Simulation summary

| Crystal | Symmetry | Method | Theoretical offset of the absorption onset above the band gap [eV] | Photon energy at which the direct absorption coefficient reaches 10 μm⁻¹ [eV] | α_direct at λ = 589 nm [per μm] | Photovoltaic efficiency limit of a 0.5 μm film from direct optical transitions [%] |
|---|---|---|---|---|---|---|
| Ca2YPaSb4 | P2/m | r2SCAN shifted to the HSE06 gap + spin-orbit coupling | 0.31 | 1.08 | 44 | 3.7 |
| CePtBr6 | C2/m | r2SCAN+rVV10 shifted to the HSE06 gap | 0.02 | 2.25 | 4.6 | 26.4 |
| NaInSiS4 | Cmcm | r2SCAN shifted to the HSE06 gap | 0.62 | 4.42 | 0.00 | 2.3 |
| C14H10Br2N2 | P21/c | r2SCAN+rVV10 shifted to the HSE06 gap | 0.24 | 3.34 | 0.00 | 2.6 |
| Sr5Sb4 | Cmce | r2SCAN+rVV10 shifted to the HSE06 gap | 0.43 | 2.31 | 5.4 | 12.8 |
| BaVSe3 | P21/m | r2SCAN+rVV10 shifted to the HSE06 gap | 0.15 | 1.39 | 15 | 28.6 |
| Li2SrPbSb2 | P-3m1 | r2SCAN shifted to the HSE06 gap + spin-orbit coupling | 0.24 | 0.86 | 68 | 4.4 |
| Sn3Se2S2 | C2/m | r2SCAN+rVV10 shifted to the HSE06 gap | 0.02 | 1.31 | 25 | 22.7 |
| Na2UGeTe4 | P2/m | r2SCAN+rVV10 shifted to the HSE06 gap | 0.41 | 2.09 | 10 | 22.2 |
| Ti2Ru3As2 | R3m | r2SCAN shifted to the HSE06 gap | 0.15 | 1.66 | 51 | 25.7 |
| CsRu(SO4)2 | C2/m | r2SCAN shifted to the HSE06 gap | 0.41 | 3.48 | 0.00 | 3.2 |
| RbKZn2As2 | P-3m1 | r2SCAN+rVV10 shifted to the HSE06 gap | 0.02 | 1.90 | 12 | 32.0 |
| FeSc2PuO8 | Cmmm | r2SCAN+U shifted to the HSE06 gap | 0.10 | 2.66 | 0.00 | 10.0 |
| NiCr3P6Te2O24 | P1 | r2SCAN+U shifted to the HSE06 gap | 0.56 | 2.96 | 0.00 | 4.8 |
| MnV2Se4 | C2/m | r2SCAN shifted to the HSE06 gap | 0.08 | 1.43 | 34 | 30.9 |
| NaPb2LaS4 | I4/mmm | r2SCAN+rVV10 shifted to the HSE06 gap | 0.15 | 2.31 | 6.2 | 28.6 |